1. trigonal PbSi₃C₄ in P3m1, +1.5% [11-20] uniaxial strain, lateral dimensions fixed: r2SCAN0 theoretical smallest direct gap 2.753 eV